Within PBEsol, orthorhombic RhSrBaH5 in Imm2, #44 (-1.2% uniaxial strain along [100]) is found to have an energy relative to the unstrained cell of 0.448 meV/atom and a uniaxial stress, positive in tension of -0.589 GPa. Within PET-OMat-S (machine-learned potential), orthorhombic Ni4PtFe3 in Pmmm, #47 (-0.5% uniaxial strain along [100]) is found to have an energy relative to the unstrained cell of 0.239 meV/atom and a uniaxial stress, positive in tension of -1.266 GPa.